Simulation summary

| Formula | Symmetry | Method | Result |
|---|---|---|---|
| rhombohedral TlYSe2 | R-3m, rhombohedral | r²SCAN+rVV10 | Bader partial charge averaged over Tl sites 0.58 e; Bader partial charge averaged over Y sites 1.95 e; Bader partial charge averaged over Se sites -1.26 e |
| tetragonal Y4ZnGa3 | P4/mmm, tetragonal | r2SCAN | Bader partial charge averaged over Y sites 1.45 e; Bader partial charge averaged over Zn sites -1.22 e; Bader partial charge averaged over Ga sites -1.53 e |
| tetragonal HfTi2Al5 | I4/mmm, tetragonal | r2SCAN | Bader partial charge averaged over Hf sites 0.71 e; Bader partial charge averaged over Ti sites 0.76 e; Bader partial charge averaged over Al sites -0.45 e |
| monoclinic InAlSnF6 | Cm, monoclinic | r²SCAN+rVV10 | Bader partial charge averaged over In sites 0.96 e; Bader partial charge averaged over Al sites 2.63 e; Bader partial charge averaged over Sn sites 1.61 e; Bader partial charge averaged over F sites -0.87 e |